Computed values

Pb$_{3}$Se$_{2}$Te (Immm) by DFT (PBE) → lattice parameter a 4.465 Å, b-axis lattice constant 6.347 Å, cell parameter along the c axis 13.41 Å, calculated density 7.925 g/cm³, avg. NN distance r$_{NN}$ 3.113 Å
LiCuBr2 (P-4m2) by B3PW91 → calculated direct gap E$_{g}$,dir 3.001 eV
2H-MoTe2 (P63/mmc), +2% biaxial strain in the (0001) plane by GW (G0W0@LDA) → calculated band gap 0.90 eV [experiment: unstrained MoTe2 (2H, P63/mmc): band gap = 1.0 eV]
Zn8Se7Te (R3m), +1.5% uniaxial strain along [0001] by Stillinger-Weber (force field) → strain energy 1.353 meV/atom, stress along the uniaxial loading direction (positive for tension) 1.245 GPa
AlTi$_{6}$SiC$_{4}$ (P$\bar{6}$m2) by AM05 (remark: doubtful: it includes the strain energy of another functional's geometry) → E$_{form}$ -0.85 eV per atom
Mo3Ni (Pm-3m) by SCAN → calculated band gap 0.00 eV
FeCaOS (Cmc2$_{1}$), at p = 8 GPa by PBE0 → max. atomic spin moment m$_{s}$ 3.354 μ_B
Fe$_{4}$ErSrO$_{7}$ (C2) by PBE+U → mean atomic volume 13.8 Å³ per atom
WSSe, free-standing 2D crystal, ε$_{biax}$ = -1.5% in plane by hybrid DFT (HSE06) (remark: doubtful) → IP 6.09 eV
Ga$_{4}$NiFeLa$_{2}$ (Amm2) by DFT (PBE) → total magnetic moment per atom 0.25 μ_B/atom
TiWSe$_{4}$, free-standing 2D crystal by HSE03 (remark: doubtful: this k-mesh is coarse for a metal) → electron work function 5.78 eV
ReMoW$_{2}$S$_{8}$ (P3m1) by r2SCAN+D3(BJ) → E$_{form}$ -0.87 eV per atom
HfZrSiGeO8 (I-4) by DFT (PBE) → lattice parameter a 4.837 Å, cell parameter along the c axis 10.63 Å, calculated density 6.654 g/cm³, avg. NN distance r$_{NN}$ 1.800 Å, shortest center-to-vertex distance in the Ge coordination polyhedron 1.786 Å, distance from Ge to its farthest first-shell neighbor 1.786 Å
CrCd$_{2}$O$_{4}$ (I4/mmm), at p = 15 GPa by PET-OMat-S (machine-learned potential) → mean atomic volume 11.1 Å³ per atom
zirconium tetraiodide (P2/c) by DFT-LDA → calculated band gap 1.72 eV
Ge$_{3}$SeTe$_{2}$ (C2/m) by DFT (r2SCAN) → mean atomic volume 25.1 Å³ per atom